Computed values

Task: estimate the PBEsol+SOC result for BaIr3B2 (P6/mmm).
Answer: density of states within about 0.2 eV of the Fermi level 0.206 states/eV per atom

Q: What does vdW-DF2 give for sudovikovite (PtSe₂) (+1% uniaxial deformation along [112̄0])?
A: The density of states within about 0.2 eV of the Fermi level is 0.105 states/eV per atom, the energy relative to the unstrained cell is 0.773 meV/atom and the uniaxial stress, positive in tension is 0.796 GPa.

Task: estimate the LDA result for the hafnium molybdenum germanide HfMoGe₄ (No. 12).
Answer: density of states within about 0.2 eV of the Fermi level 0.317 states/eV per atom

Task: estimate the LDA result for LiMoOsAl intermetallic (No. 216).
Answer: density of states within about 0.2 eV of the Fermi level 0.131 states/eV per atom

Q: What does r2SCAN give for FeCu₂In₄ intermetallic (No. 139) (remark: not the ground state)?
A: The density of states within about 0.2 eV of the Fermi level is 0.315 states/eV per atom, the spin polarisation near the Fermi level is -11.82 % and the largest spin moment on one atom is 2.266 μB.

Q: What does SCAN give for LaScNi2Ga2 (P-3m1)?
A: The density of states within about 0.2 eV of the Fermi level is 0.860 states/eV per atom.

Q: What does rVV10 give for the tantalum sulfide TaS₂ (No. 166) (shear strain of +4.5% between the [112̄0] and [11̄00] directions)?
A: The density of states within about 0.2 eV of the Fermi level is 0.540 states/eV per atom, the mean Fermi velocity is 5.025 10⁵ m/s, the energy relative to the unstrained cell is 7.260 meV/atom and the shear stress is 2.561 GPa.

Task: estimate the LDA (VWN) result for Ti2InC (P63/mmc) (-1.5% uniaxial strain along [0001]).
Answer: density of states within about 0.2 eV of the Fermi level 0.318 states/eV per atom

Q: What does PBEsol give for NiRhAl₂ intermetallic (No. 160)?
A: The density of states within about 0.2 eV of the Fermi level is 0.614 states/eV per atom, the mean Fermi velocity is 3.911 10⁵ m/s, the shear modulus (Hill average) is 72.66 GPa, the Young's modulus (Hill average) is 187.9 GPa, the elastic constant C11 is 238.8 GPa and the elastic constant C12 is 102.8 GPa.

Task: estimate the LDA result for Mg₃Pt₂Au intermetallic (No. 123) (-0.75% isotropic strain within the (110) plane).
Answer: density of states within about 0.2 eV of the Fermi level 0.246 states/eV per atom

Q: What does r2SCAN give for Rh₅Cu intermetallic (No. 123)?
A: The density of states within about 0.2 eV of the Fermi level is 1.268 states/eV per atom.

Q: What does TPSS give for PdAuCuIn intermetallic (No. 47)?
A: The density of states within about 0.2 eV of the Fermi level is 0.366 states/eV per atom and the mean Fermi velocity is 7.641 10⁵ m/s.

Q: What does r2SCAN give for the lanthanum platinum silicide LaPt₂Si (No. 166)?
A: The density of states within about 0.2 eV of the Fermi level is 0.429 states/eV per atom, the mean Fermi velocity is 6.379 10⁵ m/s, the Drude plasma energy (mean over directions) is 5.307 eV, the Drude plasma energy (in the basal plane) is 6.095 eV, the Drude plasma energy (along c) is 3.192 eV and the resistivity times mean free path, ρλ (mean over directions) is 13.47 10⁻¹⁶ Ω m².

Q: What does HISS+SOC give for SSe₂TeTi₂ (No. 156)?
A: The density of states within about 0.2 eV of the Fermi level is 0.216 states/eV per atom.

Q: What does HSE06 give for Hf₂Cr₃Mn intermetallic (No. 166) (under uniaxial strain of +3.6% in the [112̄0] direction, other dimensions fixed)?
A: The density of states within about 0.2 eV of the Fermi level is 0.417 states/eV per atom, the energy relative to the unstrained cell is 16.43 meV/atom and the uniaxial stress, positive in tension is 10.10 GPa.

Task: estimate the AM05 result for Au2B (Pnnm).
Answer: density of states within about 0.2 eV of the Fermi level 0.326 states/eV per atom